Simulation summary

## wurtzite ZnO(10$\bar{1}$0) bearing 11.9 F per nm² after fluorination, surface Zn atom (bonded to F, and to C of the adsorbate; 0.4 Å above the adsorbate-free surface's top heavy atom) beside reacted GaMe3 (split into C2H6Ga (on F and O) and CH3 (on Zn)), areal coverage of 0.75 per square nanometer
HSE06 ΔSCF on r2SCAN+rVV10 geometries results
remark: its lab check passed, but had no case like this; the surface is metastable, as it has a lower form; other products may be lower
Zn 2p3/2 BE shift from the substrate signal: 1.28 eV